Simulation summary

Crystal, Functional, γ_surf [J/m²]
L10 PtV(201) surface, r²SCAN, 2.54